We ran r2SCAN+U shifted to the HSE06 gap on nickel(II) diselenite (NiSe$_2$O$_5$) (Pbcn) and found that its n (E ∥ a, λ = 589 nm) is 2.06, its refractive index along the b axis at 589 nm is 2.11 and its refractive index at 589 nm for light polarized along c is 2.01. We ran r2SCAN+rVV10 shifted to the HSE06 gap on C$_9$H$_7$BrN$_2$O$_4$ (P2$_1$) and found that its refractive index n at 24° from [100] (λ = 589 nm) is 1.63, its refractive index along the b axis at 589 nm is 1.83 and its refractive index at 23° from [001] at a wavelength of 589 nm is 1.97.